First-principles data

Si (Fd-3m), cleavage through a sheet of Sb on Si sites in the (111) plane, 1.95 Sb per nm² or 1 per 4 primitive cells of the plane, neutral cell, cut between atomic planes 2.36 Å apart | r2SCAN | traction at a rigid opening displacement of 0.25 Å: 15.4 GPa | traction at a rigid opening displacement of 0.45 Å: 18.8 GPa | traction at a rigid opening displacement of 0.54 Å: 19.0 GPa | traction at a rigid opening displacement of 0.65 Å: 18.7 GPa | traction at a rigid opening displacement of 0.9 Å: 16.6 GPa | traction at a rigid opening displacement of 1.4 Å: 11.7 GPa
Co (cobalt) (#194), (0001) cleavage with As replacing Co atoms at the fracture plane, 4.78 As atoms/nm² (1 per 4 primitive surface cells), charge-neutral supercell, cleaved between atomic layers 1.98 Å apart | PBEsol | traction at a rigid opening displacement of 2.2 Å: 4.61 GPa
Al (Fm-3m), cleavage through a sheet of As on Al sites in the (111) plane, 3.63 As per nm² or 1 per 4 primitive cells of the plane, neutral cell, cut between atomic planes 2.30 Å apart | r2SCAN | traction at a rigid opening displacement of 0.25 Å: 8.52 GPa | traction at a rigid opening displacement of 0.45 Å: 10.7 GPa | traction at a rigid opening displacement of 0.49 Å: 10.7 GPa | traction at a rigid opening displacement of 0.65 Å: 10.2 GPa | traction at a rigid opening displacement of 0.9 Å: 8.32 GPa | traction at a rigid opening displacement of 1.4 Å: 5.08 GPa
Cu (Fm-3m), cleavage through a sheet of interstitial H in the (111) plane, 9.04 H per nm² or 1 per 2 primitive cells of the plane, neutral cell, cut between atomic planes 2.06 Å apart | r2SCAN | traction at a rigid opening displacement of 0.25 Å: 14.9 GPa | traction at a rigid opening displacement of 0.45 Å: 17.2 GPa | traction at a rigid opening displacement of 0.65 Å: 16.0 GPa | traction at a rigid opening displacement of 0.9 Å: 12.9 GPa | traction at a rigid opening displacement of 1.4 Å: 7.15 GPa | traction at a rigid opening displacement of 2.2 Å: 2.44 GPa
NbC (Fm-3m), cleavage on the (111) plane, cut between atomic planes 1.29 Å apart, with C outermost on one side and Nb on the other | r2SCAN | traction at a rigid opening displacement of 0.15 Å: 28.7 GPa | traction at a rigid opening displacement of 0.3 Å: 48.3 GPa | traction at a rigid opening displacement of 0.45 Å: 59.7 GPa | traction at a rigid opening displacement of 0.6 Å: 64.8 GPa | traction at a rigid opening displacement of 0.68 Å: 65.5 GPa | traction at a rigid opening displacement of 0.8 Å: 64.3 GPa